First-principles data

atomic Si adsorbed on Si-terminated tetragonal WSi2(112) precovered with 12.1 O per nm², 1.24 nm² cell by rev-vdW-DF2 (remark: the surface itself rearranges; the layer rearranges into a higher form than its reference, and a lower one may exist; may include a further rebuilding of the surface) -> net Bader charge on the adsorbate 0.14 e, work function change on adsorption 0.00 eV, highest harmonic wavenumber of the adsorbate 347 cm-1
bare θ-TaN(0001), ending in Ta, ordered monolayer of the amine C10H6F17N (R-NH2 → RNH2*, R = 1H,1H,2H,2H-perfluorodecyl), 1-molecule cell, 2.69 molecules/nm² by rev-vdW-DF2 (remark: this kind of calculation missed its lab check; such changes were mostly too negative) -> change in work function on coating -1.26 eV